Task: estimate the r2SCAN result for Ba2Mg2AsPH2 [P31m].
Answer: effective mass of electrons 0.41 m_0

Q: What does PBEsol+DMFT give for NbCo4Ni [F-43m]?
A: The largest lasting magnetic moment of any d shell in the paramagnetic regime is 0.497 μB and the max. instantaneous d moment is 1.757 μB.

Q: What does r2SCAN give for a neutral Cu vacancy in HfPd2Cu [P4/mmm] (supercell of 32 atoms)?
A: The mean radial shift ⟨Δr⟩ of the defect's first neighbours (negative if inward) is 0.002 Å and the maximum host-atom displacement Δr_max is 0.068 Å.

Task: estimate the PBEsol result for BaMg2Au2 [I4/mmm].
Answer: DOS near EF (about ±0.4 eV) 0.510 states/eV per atom